Calculated properties

When ordered Cd0.75Zn0.25S in P-43m is calculated with DD-r2SCANH with spin-orbit coupling, the excess of the least direct gap over the band gap by DD-r2SCANH is 0.00 eV.

When ordered Cd0.75Zn0.25P2 in P21 is calculated with DD-r2SCANH with spin-orbit coupling, the excess of the least direct gap over the band gap by DD-r2SCANH is 0.19 eV.

We ran DD-r2SCANH with spin-orbit coupling on LuIn(BO3)2 in R-3 and found that its excess of the least direct gap over the band gap by DD-r2SCANH is 0.44 eV.

When Ag2ZnGeS4 in Pc is calculated with DD-r2SCANH with spin-orbit coupling, the excess of the least direct gap over the band gap by DD-r2SCANH is 0.00 eV.

When KLi2AgP2O7 in C2221 is calculated with DD-r2SCANH with spin-orbit coupling, the excess of the least direct gap over the band gap by DD-r2SCANH is 0.02 eV.

When Sn2(BF4)F3 in Pnma is calculated with DD-r2SCANH with spin-orbit coupling, the excess of the least direct gap over the band gap by DD-r2SCANH is 0.02 eV.

When LiIn2Al2As3Se2 in I-4m2 is calculated with DD-r2SCANH with spin-orbit coupling, the excess of the least direct gap over the band gap by DD-r2SCANH is 0.00 eV.

We ran DD-r2SCANH with spin-orbit coupling on NaCl-type cadmium sulphide and found that its excess of the least direct gap over the band gap by DD-r2SCANH is 1.69 eV.

When Nd3MgAlS7 in P63 is calculated with DD-r2SCANH (remark: 4f levels left out), the excess of the least direct gap over the band gap by DD-r2SCANH is 0.22 eV.

When SnSb2I2 in P-3m1 is calculated with DD-r2SCANH with spin-orbit coupling, the excess of the least direct gap over the band gap by DD-r2SCANH is 0.12 eV.

We ran DD-r2SCANH with spin-orbit coupling on Li9Cu7Te8 in F-43m and found that its excess of the least direct gap over the band gap by DD-r2SCANH is 0.00 eV.

We ran DD-r2SCANH with spin-orbit coupling on PbO in P4/nmm and found that its excess of the least direct gap over the band gap by DD-r2SCANH is 0.69 eV.

We ran DD-r2SCANH with spin-orbit coupling on tetragonal silver(I,III) oxide and found that its excess of the least direct gap over the band gap by DD-r2SCANH is 0.21 eV.

When AlTe in P63/mmc is calculated with DD-r2SCANH with spin-orbit coupling, the excess of the least direct gap over the band gap by DD-r2SCANH is 1.19 eV.

We ran DD-r2SCANH with spin-orbit coupling on molybdenum diselenide (MoSe2) in P-6m2 and found that its excess of the least direct gap over the band gap by DD-r2SCANH is 0.03 eV.

We ran DD-r2SCANH with spin-orbit coupling on ordered GeTe0.25Se0.75 in Pmn21 and found that its excess of the least direct gap over the band gap by DD-r2SCANH is 0.09 eV.

When In2S3 in R-3c is calculated with DD-r2SCANH with spin-orbit coupling, the excess of the least direct gap over the band gap by DD-r2SCANH is 0.23 eV.

When alpha-bismuth stannate in Cc is calculated with DD-r2SCANH with spin-orbit coupling, the excess of the least direct gap over the band gap by DD-r2SCANH is 0.03 eV.

We ran DD-r2SCANH with spin-orbit coupling on double perovskite Sr2InTaO6 and found that its excess of the least direct gap over the band gap by DD-r2SCANH is 0.14 eV.

When As6S5 in P1 is calculated with DD-r2SCANH with spin-orbit coupling, the excess of the least direct gap over the band gap by DD-r2SCANH is 0.12 eV.

We ran DD-r2SCANH with spin-orbit coupling on kesterite Ag2CdSnSe4 and found that its excess of the least direct gap over the band gap by DD-r2SCANH is 0.00 eV.

We ran DD-r2SCANH with spin-orbit coupling on beta-CsBiS2 in P21/c and found that its excess of the least direct gap over the band gap by DD-r2SCANH is 0.16 eV.

We ran DD-r2SCANH with spin-orbit coupling on potassium tetrahydridozincate (K2ZnH4) in Pnma and found that its excess of the least direct gap over the band gap by DD-r2SCANH is 0.05 eV.

We ran DD-r2SCANH on Li2S2O7 in Pnma and found that its excess of the least direct gap over the band gap by DD-r2SCANH is 0.00 eV.

When BaLuHO2 in P212121 is calculated with DD-r2SCANH with spin-orbit coupling, the excess of the least direct gap over the band gap by DD-r2SCANH is 0.00 eV.

We ran DD-r2SCANH with spin-orbit coupling on hafnium molybdate (HfMo2O8) in P-3m1 and found that its excess of the least direct gap over the band gap by DD-r2SCANH is 0.05 eV.

We ran DD-r2SCANH with spin-orbit coupling on Na3Mg2TaO6 in C2/m and found that its excess of the least direct gap over the band gap by DD-r2SCANH is 0.13 eV.

We ran DD-r2SCANH with spin-orbit coupling on CsPaS3 in Pm-3m and found that its excess of the least direct gap over the band gap by DD-r2SCANH is 0.00 eV.

When Li2CaMgAl2N4 in P-1 is calculated with DD-r2SCANH, the excess of the least direct gap over the band gap by DD-r2SCANH is 0.00 eV.

We ran DD-r2SCANH on ScAlO3 perovskite in Pnma and found that its excess of the least direct gap over the band gap by DD-r2SCANH is 0.15 eV.

When rhombohedral LAO in R-3c is calculated with DD-r2SCANH with spin-orbit coupling, the excess of the least direct gap over the band gap by DD-r2SCANH is 0.02 eV.

We ran DD-r2SCANH with spin-orbit coupling on bismuth orthoborate (BiBO3) in R-3c and found that its excess of the least direct gap over the band gap by DD-r2SCANH is 0.00 eV.